DFT results

According to r²SCAN+rVV10, the etch step (*O)2SiF2 + HF(g) + NH3(g) → (*O)SiF3 + *OH + NH3(g) (HF breaking the Si-O back bond, with NH3 as the proton's relay) on a-SiO₂ surface, OH coverage 4.1 nm⁻² (initial first coordination shell of one Si: F at 1.58, 1.58 Å and O at 1.59, 1.61 Å, in-plane cell area 1.45 nm²) (remark: one patch of a glass that a learned potential made; one site of one small amorphous model; the reference surface relaxed to a lower form; the saddle covers only a later part of the step; the surface is metastable, as it has a lower form) has a Si-F separation at the saddle point (bond formed in the reaction) of 1.59 Å, a N-H separation at the saddle point (bond formed in the reaction) of 1.01 Å, an O-H separation at the saddle point (bond formed in the reaction) of 1.09 Å, a F-H separation at the saddle point (bond broken in the reaction) of 3.33 Å, a N-H separation at the saddle point (bond broken in the reaction) of 1.46 Å and a Si-O separation at the saddle point (bond broken in the reaction) of 2.33 Å.